An In atom (neighbours O at 2.06, 2.08, 2.17 and 2.25 Å; H at 1.88 Å; nearest metal In at 3.09 Å; 1.88 Å from the defect) at an O vacancy holding one H (charge +1; as H on metal; the missing O was bonded to 2 In and 1 Ga; nearest metals In at 2.0 Å, In at 2.2 Å, Ga at 2.9 Å, Ga at 3.1 Å and Zn at 3.2 Å) in low-density non-crystalline InGaZnO$_{4}$ (mass density 5.53 g/cm³) was studied in HSE06 on r2SCAN geometries (remark: such values missed their lab check, which had only other elements; a learned potential made the glass), where its indium-115 quadrupolar coupling C_Q equals 207 MHz and its EFG tensor asymmetry equals 0.77.